First-principles data

When a surface Rh atom (bonded to 9 Rh, and to C and Co of the adsorbate; 0.1 Å above the adsorbate-free surface's top heavy atom) beside the adsorbed product of the step CoCp(CO)2 → Co(C5H5)(CO)* + CO* on adsorbate-free Rh(111) (surface concentration Γ = 1.01 nm⁻²) is calculated with r²SCAN ΔSCF on r²SCAN+rVV10 geometries (remark: its lab check passed, but had no case like this; the product may have lower forms), the core-level Rh 3d5/2 binding energy (from the Fermi level, calibrated to one measured line) is 307.05 eV, the core-level Rh 3d5/2 binding-energy shift (relative to the substrate's own line) is -0.17 eV, the initial-state part of the Rh 3d5/2 shift (relative to the substrate's own line) is -0.34 eV and the final-state (screening) part of the Rh 3d5/2 shift (relative to the substrate's own line) is 0.17 eV.